| formula | symmetry | system | theory | remark | surface energy per unit area [J/m²] |
|---|---|---|---|---|---|
| RhCo(001) surface | P2/m | 18.9 Å thick film | DFT (LDA) | doubtful: it includes the strain energy of another functional's geometry | 2.77 |
| Fe4Co | P-3m1 | (10-10) surface, 8.4 Å film | DFT-PBEsol | doubtful | 3.27 |
| MoPd₂Ge₃(010) surface | Pmc2₁ | 9.3 Å thick film | DFT-HSE06 | doubtful: it includes the strain energy of another functional's geometry | 2.36 |
| Nb₂MoNi(110) surface | P4/mmm | 4.5 Å thick film | DFT-r2SCAN | - | 2.26 |
| Zr₃Fe₂Cu(110) surface | P4/mmm | 8.8 Å thick film | mBEEF | doubtful: it includes the strain energy of another functional's geometry | 1.80 |
| FeSi | Pm-3m | (110) surface, 17.4 Å film | DFT (LDA) | - | 2.07 |
| Au₁₂Ge(001) surface | Im3̄ | 11.5 Å thick film | DFT-r2SCAN | - | 0.86 |
| Mg₃RhPt₂(101̄0) surface | P3̄m1 | 11.4 Å thick film | r2SCAN+SOC | doubtful: it includes the strain energy of another functional's geometry | 1.90 |
| In₄PAs₂Sb(100) surface | I4̄2m | 12.3 Å thick film | DFT-HSE06 | doubtful: it includes the strain energy of another functional's geometry | 0.95 |
| HgP₂(100) surface | Pna2₁ | 4.9 Å thick film | DFT-HSE06 | - | 0.35 |
| IrCo₂Ag(112̄0) surface | R3̄m | 4.0 Å thick film | DFT-r2SCAN | - | 1.99 |
| Ir4PtAl5 | P4/mmm | (110) surface, 8.3 Å film | r2SCAN+SOC | doubtful: it includes the strain energy of another functional's geometry | 2.13 |